First-principles data

reaction AlH3(N(CH3)3)* → AlH2(N(CH3)3)* + H* on Al-terminated RuAl(100) precovered with 14.9 Al per nm², 1.07 nm² cell by rev-vdW-DF2 (remark: the layer is metastable) => Al-H distance in the transition state (breaking bond) 2.12 Å, magnitude of the transition state's imaginary frequency (rigid slab) 43 cm-1, zero-point correction to the forward barrier -0.01 eV
AlH<sub>2</sub>F(a) → AlHF(a) + H(a) on the Al-terminated (110) face of Al<sub>3</sub>Ta by rev-vdW-DF2 => Al-H distance in the transition state (breaking bond) 2.60 Å, magnitude of the transition state's imaginary frequency (rigid slab) 393 cm-1, net Bader charge on the adsorbate in the transition state -1.05 e, zero-point correction to the forward barrier -0.06 eV
decomposition of chemisorbed or physisorbed AlH<sub>3</sub>Cl to surface-bound AlH<sub>2</sub>Cl and H on Al/Co-terminated CoAl(110) by rev-vdW-DF2 (remark: the barrier may be too low, as DFT didn't follow the whole path) => Al-H distance in the transition state (breaking bond) 2.36 Å, magnitude of the transition state's imaginary frequency (rigid slab) 389 cm-1, net Bader charge on the adsorbate in the transition state -0.21 e, zero-point correction to the forward barrier -0.05 eV